Computed values

Formula  Space group  System  Theory  Remark  Result
SiOCH, modeled as methylated amorphous SiO2 with 2.8 Si-CH3 and 1.4 OH per nm²  -  reaction O-H* + Ir(acac)3 → O-Ir(acac)2* + Hacac (Ir(acac)3 = tris(acetylacetonato)iridium) at a full inhibitor layer of (dimethylamino)trimethylsilane (bound by SiMe3(NMe2) + H* → SiC3H9* + C2H7N; 0.7 per nm²), 1.45 nm² surface unit cell  r²SCAN+rVV10  one patch of a glass that a learned potential made; the slab may have a lower form  shorter of the two H-O distances involved in the reaction at the transition state 1.00 Å; reacting H-O distance at the transition state (longer of two) 1.45 Å; shortest of the 3 reacting Ir–O distances at the transition state 2.03 Å; TS Ir–O distance (reacting, longest of 3) 2.72 Å
wurtzite GaN  P63mc  Co on Ga's site, charge -1, spin 3/2, about C3v symmetry, nucleus: N with 3 Ga at 1.91 Å and 1 Co at 2.03 Å, 2.03 Å from the atom with the most spin, mean of 4 alike  PBEsol on HSE06 geometries  -  ¹⁴N Fermi contact hyperfine constant 5.01 MHz; b(¹⁴N) in A∥ = a + 2b 1.19 MHz; ¹⁴N nuclear quadrupole coupling constant -0.84 MHz; integrated spin magnetization in the atom's Voronoi volume 0.102 electrons
clean Mo(110) surface  -  inhibitor layer of hexamethyldisilazane (bound by SiMe3(NHSiMe3) → SiC3H10N* + SiC3H9*), 1.54 nm² surface unit cell  optB88-vdW//r²SCAN+rVV10  r2SCAN+rVV10 missed its lab check on layers' densities and losses  areal density at saturation (limit: no sites left, or further molecules bound more than 0.8 eV less strongly than the first) 1.3 molecules per nm²
NH2* + O* -> NH* + OH* on Ni (111)  -  -  RPBE//rev-vdW-DF2  -  transition-state energy relative to the separately adsorbed reactants 1.11 eV
monoclinic hafnia  -  complex formed by a S-for-O substitution and a H interstitial defect, charge +1, at a 3-fold site of O, C1 symmetry, atom: the defect's H, with 1 O and 1 Hf as neighbours  r²SCAN  -  ω_E (stiffest axis, all other atoms clamped) 3459 cm^-1; middle principal Einstein frequency of the atom with the rest of the lattice held fixed 867 cm^-1; Einstein-oscillator wavenumber ν̃_E for one atom vibrating along its axis of smallest force constant in an otherwise rigid lattice 756 cm^-1
the gas-phase dissociative ionization e⁻ + Sc(MeCp)2 → Sc(MeCp) + MeCp⁺ + 2 e⁻  -  -  ωB97M-V//ωB97X-D3(BJ)  not checked against measurements; a ground state's spin is unsure  thermochemical reaction threshold ΔE(0 K) 12.49 eV
H interstitial in amorphous InGaZnO4  -  168-atom cell, configuration 1  HSE06 (relaxed in HSE06)  a learned potential made the glass; not checked against measurements; the RPA puts such levels lower in energy  conduction band minimum minus the (+1/-1) transition level from the lowest formation energy over sites in each charge state (only the hydride included for -1) -0.77 eV; thermodynamic (+1/-1) level measured downwards from the conduction band minimum, with the site optimized separately for each charge state -0.44 eV
Co (cobalt)  P6_3/mmc  free-standing 0.79 nm thick (0001) film, thickness 4 ML, temperature 300 K, current direction [1-100]  r²SCAN on rescaled PBEsol geometries  not checked against measurements; a lower magnetic state may have been missed  ballistic-limit G/W (chemical potential shift Δμ = -0.2 eV) 10.5 G₀/nm; ballistic-limit G/W (chemical potential shift Δμ = -0.1 eV) 10.5 G₀/nm; ballistic-limit G/W (chemical potential shift Δμ = +0.1 eV) 10.3 G₀/nm; ballistic-limit G/W (chemical potential shift Δμ = +0.2 eV) 10.7 G₀/nm
TiN(111), with a full layer of F in the places of the next N  -  surface Ti atom (bonded to 6 N; 3.6 Å below the surface's top heavy atom; one of 12 alike)  PBEsol ΔSCF on r²SCAN+rVV10 geometries  its lab check passed, but had no case like this; an idealized termination; its calibration, in a metal, may not carry over  Fermi-referenced Ti 2p3/2 XPS binding energy calibrated to a single measured peak 454.72 eV
clean Cu(111) surface  -  C atom (bonded to 3 H and N; one of 6 alike) of intact adsorbed HfCp(NMe2)3, surface coverage 0.67 nm⁻²  r²SCAN ΔSCF on r²SCAN+rVV10 geometries  not checked against measurements  C 1s core-level shift relative to C bonded to 3 H and N in gas-phase HfCp(NMe2)3, with the work function of the adsorbate-free surface added -0.44 eV; initial-state part of the C 1s shift (relative to C bonded to 3 H and N in gaseous HfCp(NMe2)3, after adding the adsorbate-free surface's work function) 1.69 eV; final-state (screening) part of the C 1s shift (relative to C bonded to 3 H and N in gaseous HfCp(NMe2)3, after adding the adsorbate-free surface's work function) -2.13 eV
diamond cubic Si  Fd-3m  Pt on Si's site next to Zn on Si's site, net spin 0 μB at charge 0 and 1 μB at charge -1  DD-r²SCAN + one-dimensional multiphonon theory with HSE06 coupling  from an extrapolated curve; such values missed their lab check badly, and real capture can be far faster  σ_n(T = 300 K) for direct multiphonon capture of an electron at a defect of charge 0 1.3e-15 cm²
Ru(0001), with a quarter layer of O in hcp hollows (2×2)  -  surface Ru atom (bonded to 9 Ru, and to O and C of the adsorbate; 1.2 Å below the adsorbate-free surface's top heavy atom; one of 2 alike) beside the adsorbed product of the step Ru(dmbd)(CO)3 → Ru(dmbd)(CO)2* + CO* (dmbd = 2,3-dimethylbutadiene), coverage 0.99 per nm²  r²SCAN on r²SCAN+rVV10 geometries  the product may have lower forms  Bader atomic charge q(Ru) in the electronic ground state 0.18 e; Bader atomic charge q(Ru) in the core-hole final state, hole charge counted -0.13 e
α-phase AlF3(11-20)  -  reaction Al(CO)* + 3 F* → Al vacancy + AlF3(CO)(g) at a top Al atom (originally bonded to 5 F), surface unit cell of 1.39 nm²  ωB97M-V//r²SCAN+rVV10  not checked against measurements  etch product desorption energy 4.19 eV
GeHF2-GeH3 + CH3COOOH reaction (aqueous Ge-Ge oxidation, cluster model of Ge)  -  extra explicit H2O: 3, etchant: 1 M, path: alternative to the lowest found, mechanism: one-step oxidation  ωB97M-V/SMD//B3LYP-D4  this method missed its lab check; probably too high, as this functional overestimates saddles with a long O-O bond; ωB97M-V's barriers for Ge and SiGe are far above those from measured etch rates  Gibbs energy of activation at 25 °C taken as the largest increase from the reactants or any preceding minimum 122.3 kJ mol⁻¹
a-In2O3  -  reaction In-O + H2O → In-OH + H-O of one molecule with one In-O bond, for one 2.23 Å bond chosen as representative, with 6 O around the In under attack and 4 In around the leaving O, at 101°, 103° and 114° to the bond  rev-vdW-DF2 on r²SCAN+rVV10 geometries  barely checked against measurements; a learned potential made the glass; other bonds change too; probably about 0.2 eV too low, to judge by coupled cluster on molecules; the search is unsure in glasses with a metal; includes the molecule's move from another atom, where it may react more easily  E_act with respect to the molecule's most favorable state next to the bond 1.22 eV
initially bare Ir(111), after adsorbing 7.9 H per nm²  -  0.76 nm² cell  r²SCAN+rVV10  from a provisional projection  mean H-Ir ICOHP for added H bonded to 1 Ir -3.77 eV; average H–Ir ICOBI of added H atoms coordinated to 1 Ir 0.63
amorphous Si3N4 with 4.3×10¹⁴ cm⁻² NH2 and 4.3×10¹⁴ cm⁻² NH  -  reaction N-H* + SiMe2(nBu)(NMe2) → N-SiMe2(nBu)* + HNMe2 (SiMe2(nBu)(NMe2) = butyl(dimethylamino)dimethylsilane), 2.33 nm² surface unit cell  rev-vdW-DF2//r²SCAN+rVV10  not checked against measurements; its edge-sharing tetrahedra may be unusually reactive; one patch of a glass that a learned potential made; the slab has a lower form  E(adsorbed products) − E(separated reactants) -0.94 eV; energy of the separated products relative to the separated reactants -0.54 eV; by-product desorption energy 0.40 eV
two-atom system of uncharged Mo and Sn in free space  -  most stable electronic state found within the spin-unrestricted approach  scalar-relativistic r²SCAN  -  net unpaired electron count at an internuclear distance of 1.4 Å 2; net unpaired electron count at an internuclear distance of 1.5 Å 4; net unpaired electron count at an internuclear distance of 1.6 Å 4; net unpaired electron count at an internuclear distance of 1.8 Å 4
reaction Co(Cp)* → Co* + (Cp)* on Si-terminated CoSi2(111) precovered with 16.1 Si per nm²  -  1.12 nm² surface supercell  harmonic transition-state theory on optB88-vdW//rev-vdW-DF2  the same calculation in rev-vdW-DF2 missed its lab check on clean surfaces' barriers  log10 k_f(200 °C) in s⁻¹ -4.4; log10 k_f(300 °C) in s⁻¹ -1.4; log10 k_f(400 °C) in s⁻¹ 0.7; log10 of the backward rate constant in site⁻¹ s⁻¹ at 300 °C and unit coverages 9.3
reactant complex of the gas-phase reaction Si(CH3)3(NHSi(CH3)3) + SiH3OH → Si(CH3)3(OSiH3) + Si(CH3)3(NH2)  -  singlet; second reactant: a molecular model of a lone silanol, in its smallest model; surface modeled: silica  ωB97X-D3(BJ)  -  entropy change from the isolated reactants at 298 K and 1 bar -165.4 J/(mol K); Hirshfeld group charge Q of the atoms originating from the first reactant 0.11 e
polar orthorhombic (Pca21) ZrO2 with La on 6.25% of the cation sites and Ta on 6.25% of the cation sites  -  zero stress, single Zr28La2Ta2O64 SQS, homogeneous polarization switching via the tetragonal phase  r²SCAN  not checked against measurements  energy offset of the reversed-polarization state from the starting state, without dopant migration -6.4 meV per formula unit; spontaneous polarization P_s (half the switched charge along c) 48.9 μC/cm2
the gas-phase reaction ReCp(CO)2(PF3) → ReCp(CO)2 + PF3  -  -  a collision-limit estimate on ωB97M(2)//PBE0-D3(BJ)  not checked against measurements  upper bound on log10(k∞/s⁻¹) at 200 °C -13.5; upper bound on log10(k∞/s⁻¹) at 300 °C -7.8; upper bound on log10(k∞/s⁻¹) at 400 °C -3.9
Rh(Me-amd)(CO)2 adsorbed on Si-terminated MnP-type RhSi(011) (axes b < a < c)  -  Me-amd: N,N'-dimethylacetamidinate  rev-vdW-DF2  some starts fell apart, so it may be short-lived  intramolecular Rh–N bond length of the adsorbed species 2.21 Å; d_max(Rh-C) within the adsorbate 2.01 Å; d_max(C-O) within the adsorbate 1.18 Å
the aqueous cleavage of the In-O bond of In(OH)2(H2O)-OZn(OH)(H2O)2 (a cluster model of an oxide of In, Ga, Zn or Sn, such as IGZO or ITO) by oxalic acid  -  3 further explicit waters, etchant at 1 mol/L, a path on which the metal first binds the new group  LC-ωPBE-D3(BJ)/SMD//B3LYP-D4  this method missed its lab check; includes the metal's uptake of water; the metal may hold too few waters; forms with a further bridge, which can be much lower, were left out  G(reactant complex) − G(separated reactants) at 25 °C -70.3 kJ mol⁻¹; free energy of the In–O bond-forming transition state TS1 relative to the isolated reactants at 25 °C -49.6 kJ mol⁻¹; G_rel of the 1st intermediate (intact bond, new metal-bound group other than H2O, T = 25 °C, referenced to separated reactants) -74.9 kJ mol⁻¹; Gibbs free energy of TS2 (In–O bond formation) relative to the separated reactants at 25 °C -54.4 kJ mol⁻¹; Gibbs free energy of the second intermediate (bond intact, new non-water ligand on the metal) relative to the separated reactants at 25 °C -95.0 kJ mol⁻¹; Gibbs free energy change from the isolated reactants to transition state 3 (indium–oxygen bond scission) at 25 °C -57.1 kJ mol⁻¹